Computed values

According to r2SCAN, PtB (R-3m) has a lattice parameter a of 3.076 angstrom and a c lattice constant of 17.03 angstrom.

According to r2SCAN, the (010) surface of Cr4Ni (Fmmm) (7.7 Å film) has a mean NN distance of 2.346 angstrom, a slab thickness d between the centres of the outermost atoms of 5.829 angstrom and a shortest nearest-neighbor distance of 2.266 angstrom.

At the PBEsol level, Bi substituting for Sb in Zr5Al2Sb (Fmmm) (1 in 4) shows an electronic density of states near the Fermi level (within about 0.4 eV) of 1.100 states/eV per atom.

According to PET-OMAD-S (machine-learned potential), the neutral point defect Vac_Te (site 4 of 4) in CdZn4SeTe4 (Cm) (30-atom supercell, referenced to the pure elements) has a formation energy of 3.02 eV.

At the HISS level, the (110) surface plane of Heusler ScPd2In (Fm-3m) (thickness t = 9.2 Å) shows a calculated band-gap energy of 0.00 eV.

According to HISS, Pt2Ni3 (Pm) has a calculated band-gap energy of 0.00 eV.

According to r2SCAN, Ag2HgGeS2Te2 (C2) has a K0 of 43 GPa.

At the SOGGA level, BaAu3Si (P4/nmm) shows a volume of 21.6 A^3/atom.

At the r2SCAN level, Mn2Fe4CoNi2Pd3 (Pmm2) (remark: doubtful: it relaxed to a cell whose proportions differ from the given one's by over 8%) shows an electronic density of states near the Fermi level (within about 0.4 eV) of 0.591 states/eV per atom, a DOS spin polarization near EF of -54.24 % and a maximum local spin moment of 3.993 Bohr magnetons.

At the r2SCAN level, the point defect Sn_Si in Cd2Si2P3As (C2) (x_Sn = 25%) shows a calculated largest Eg near the Fermi energy of 1.510 eV and a calculated HOMO-LUMO energy gap ΔEHL of 1.510 eV.

According to PBEsol, BaCaZnIn (F-43m) has a lattice parameter a of 7.848 angstrom, a volumetric mass density of 4.914 g/cm³, a mean NN distance of 3.398 angstrom and a shortest nearest-neighbor distance of 3.398 angstrom.

According to PBEsol, a (110)-oriented film of Ba2CaTeO6 (approximately 12 Å thick, with Se on the outermost O sites) has a calculated direct gap Eg,dir of 1.164 eV.

According to PBEsol, the neutral point defect Se_Pb (site 1 of 4) in Pb8S4SeTe3 (P-1) (32-atom supercell, referenced to the pure elements) has a formation energy of 2.06 eV.

At the mBEEF level, the (010) surface of BaAg2Te2 (Pnma) (9.2 Å film) shows an ionization potential (IP) of 4.54 eV.

At the r2SCAN-L level, the (101) surface of HgS (P42/mnm) (14.4 Å film) (remark: doubtful: it includes the strain energy of another functional's geometry) shows a surface energy γ of -0.01 J m-2.

According to r2SCAN, the (11-20) surface of Sc4C2SbTe (P-6m2) (6.9 Å film) has an ionization potential (IP) of 4.20 eV.